the gas-phase reaction Zn(NEt2)2 → Zn(NHEt)(NEt2) + C2H4 / ωB97M(2)//PBE0-D3(BJ) (remark: not checked against measurements) / ΔrH(298 K) 85.9 kJ/mol
heavily Ga-doped Si3Ge (P-4m2) with 3.12% substitution on the Ge sublattice (3.8×10²⁰ cm⁻³), ordered alloy, neutral dopants in a periodic supercell, undoped r2SCAN lattice parameters, without SOC / LAK on r2SCAN geometries (remark: not checked against measurements) / VBM energy of the doped crystal relative to the pristine VBM, after alignment at the host cores 0.077 eV / spectral weight P_Km(k) of the valence band edge state 95 % / atom-projected weight of Ga at the valence band edge E_V 3.5 % / shift of the conduction band minimum on doping, referenced to the host atomic cores 0.035 eV / remaining spectral weight at the bottom of the conduction band 99 % / CBM weight on Ga 0.7 %
beryllium–tungsten neutral-atom pair in isolation, lowest state found, referenced to the free atoms / scalar-relativistic MP2 (remark: not checked against measurements; lacks spin-orbit coupling, which matters here) / E_int at R = 1.3 Å 10.09 eV / E_int at R = 1.4 Å 6.738 eV / E_int at R = 1.5 Å 4.569 eV / E_int at R = 1.6 Å 2.809 eV / E_int at R = 1.8 Å 0.400 eV / E_int at R = 2 Å -0.822 eV
CCCCC_ads → CCCC_ads + C_ads step on Si-terminated TiSi2(111) with the C54 structure / r2SCAN+rVV10//rev-vdW-DF2 (remark: the same calculation in rev-vdW-DF2 missed its lab check; the surface itself rearranges; the barrier may be too low, as DFT didn't follow the whole path) / forward activation barrier from the adsorbed reactant 1.52 eV
HCN* dissociation to CN* + H* at the (111) surface of iridium / RPBE//rev-vdW-DF2 / forward activation barrier from the adsorbed reactant 1.04 eV / saddle-point energy with respect to the gaseous reactant 0.37 eV
cubic niobium metal (Im-3m), suspended (110)-oriented film, 0.7 nm in thickness,, 3-atomic-layer film with current flowing along [001] at 300 K / PBEsol + non-self-consistent spin-orbit coupling on rescaled r2SCAN geometries (remark: not checked against measurements) / ballistic electrical conductance per unit width with a rigid -0.2 eV shift of the Fermi level 16.3 G₀/nm / ballistic electrical conductance per unit width with a rigid -0.1 eV shift of the Fermi level 16.6 G₀/nm / ballistic electrical conductance per unit width with a rigid +0.1 eV shift of the Fermi level 15.1 G₀/nm / ballistic electrical conductance per unit width with a rigid +0.2 eV shift of the Fermi level 14.8 G₀/nm
gas-phase dissociative electron attachment e⁻ + GaMeBr → GaMe + Br⁻ / r2SCAN-D4//ωB97X-D3(BJ) (remark: not checked against measurements) / 0 K thermochemical limit for the reaction -0.68 eV
self-trapped holes (a peroxide at charge +2) in amorphous In-Zn oxide (In:Zn = 5:1), charge +2, as a peroxide ion, with O bonded to Zn at 2.12 Å, In at 2.29 Å, and O bonded to Zn at 2.06 Å, In at 2.17 Å, Zn at 2.49 Å / r2SCAN (remark: a learned potential made the glass; the holes would rather be in the valence band) / d_O–O 1.515 Å / highest harmonic frequency from a partial Hessian of the defect atoms only 790 1/cm / average net Bader charge on that O -0.72 e
silicon–rhenium neutral-atom pair in isolation, head-on approach along the lowest potential curve found, at the stated c.m. energy / scalar-relativistic PBE0 (remark: not checked against measurements; lacks spin-orbit coupling, which matters here) / classical turning point at 1 eV 1.715 Å / classical turning point at 3 eV 1.651 Å / classical turning point at 10 eV 1.505 Å / classical turning point at 30 eV 1.300 Å / classical turning point at 100 eV 1.033 Å
low quartz (silicon dioxide), complex of a substitutional N impurity at the O site and a substitutional S impurity at the O site, charge +1, atom: Si with 3 O at 1.59 to 1.61 Å and 1 S at 2.29 Å, 2.3 Å from the defect / r2SCAN ΔSCF (remark: such values missed their lab check; the frozen core may make Si's shifts 10 to 20% too large) / change in silicon 2p binding energy from its perfect-crystal value 0.97 eV / Si 2p BE shift due to initial-state effects, relative to the perfect lattice 1.56 eV / screening contribution to the Si 2p binding-energy shift with respect to the pristine crystal -0.59 eV
amorphous multicomponent oxide with In, Ga and Zn cations in a mole ratio of 2:3:1, O atom (neighbours Ga at 1.83 Å (which has 3 O), Ga at 1.90 Å (4 O), In at 2.48 Å (6 O); 3.06 Å from the defect) at an O vacancy holding one H (charge 0; as H on metal; the missing O was bonded to 1 In and 2 Ga; nearest metals Ga at 1.8 Å, Ga at 1.9 Å, In at 2.2 Å, Ga at 3.5 Å and Ga at 3.8 Å) / r2SCAN (remark: a learned potential made the glass; this form is never the stable one in HSE06) / local s spin magnetization inside the PAW sphere 0.004 electrons / p spin population ρ_p inside the atom's PAW sphere 0.076 electrons
amorphous multicomponent oxide with In, Ga and Zn cations in a mole ratio of 1:1:4, Zn atom (bonded to 4 O; 3.14 Å from the defect) at interstitial H (charge -1; as H on metal; nearest metals Zn at 1.7 Å, Zn at 1.8 Å, Zn at 2.4 Å, Zn at 2.6 Å and Zn at 2.6 Å) / LAK on r2SCAN geometries (remark: such values missed their lab check; a learned potential made the glass; usually not the lowest form at this charge) / C_Q(⁶⁷Zn) -21.5 MHz
amorphous In-Ga-Zn oxide (In:Ga:Zn = 1:3:2), In atom (neighbours O at 2.04, 2.09, 2.10, 2.19 and 2.28 Å; nearest metal Ga at 3.10 Å; 5.02 Å from the defect) at an O vacancy holding one H (charge 0; as H on metal; the missing O was bonded to 3 Ga; nearest metals Ga at 1.8 Å, Ga at 1.8 Å, Ga at 2.0 Å, Ga at 3.5 Å and Zn at 3.5 Å) / LAK on r2SCAN geometries (remark: a learned potential made the glass; it may ionize in a larger cell; this form is never the stable one in HSE06) / local s spin magnetization inside the PAW sphere 0.006 electrons / p spin population ρ_p inside the atom's PAW sphere 0.003 electrons / on-site d spin population (PAW sphere) 0.001 electrons
the gas-phase ion-pair formation e⁻ + GeHFCl2 → GeFCl2⁺ + H⁻ + e⁻ / r2SCAN-D4//ωB97X-D3(BJ) (remark: not checked against measurements) / 0 K thermochemical limit for the reaction 11.56 eV
reaction TiCpCl* → TiCl* + (Cp)* on Si-terminated TiSi(210) (axes b < c < a) / harmonic transition-state theory on rev-vdW-DF2 (remark: this method missed its lab check on barriers; DFT didn't follow the whole path) / log10 of the forward rate constant in s⁻¹ at 200 °C -4.7 / log10 of the forward rate constant in s⁻¹ at 300 °C -1.5 / log10 of the forward rate constant in s⁻¹ at 400 °C 0.7 / log10(k_rev/s⁻¹) at 300 °C, per site at unit coverages 10.7
Si(100)-(2×1) with two H atoms per dimer, one at each end, C atom (in C5H9O2; bonded to H and 2 C) of reacted acetylacetone (enol) (turned into C5H9O2 (with H from the slab, on Si)), surface coverage 0.85 nm⁻² / r2SCAN on r2SCAN+rVV10 geometries (remark: other products may be lower) / Bader charge on C in the ground state -0.04 e / q_Bader(C) with the core hole (hole charge included) -1.25 e / Bader electron gain ΔN of the adsorbate in response to core ionization (overestimates the transferred charge) 0.12